amorphous SiO₂ slab bearing 4.1 OH per square nanometer of surface, band of the wag of CH2 bonded to C and Si (one mode per cell) at the reacting site after the step O-H* + O-Si(nPr)Cl2* → (O)2Si(nPr)Cl* + HCl (earlier: Si(nPr)Cl3 binds at O-H and loses Cl as HCl), 1.5 nm² per periodic cell; r2SCAN+rVV10 (remark: not checked against measurements; one small patch, and a learned potential made the glass; the product may have lower forms); infrared intensity I_⊥ (per cell, field perpendicular to the surface plane): 9.6 km/mol
Si (001) (2×1 phase, H-capped elsewhere), band of the symmetric Ge-H stretch of GeH2 bonded to two Ge (one mode per cell) at the reacting site after the step Ge2H6(g) → Ge2H5* + H* (at the two atoms of one dimer (bare Si and bare Ge)), 2.4 nm² per periodic cell; PBEsol (remark: not checked against measurements; the product may have lower forms; rough, from few k-points); infrared intensity per cell, sum of the two in-plane polarizations: 89 km/mol